crystal & space group & case & method & atomic volume [Å^3/atom] \\
\hline
Sc2YGa2N5 & R3m & - & GGA-PBEsol & 11.1 \\
W4S5Se3 & Pm & -1% biaxial strain in the (001) plane & PBE+D3(BJ) & 18.0 \\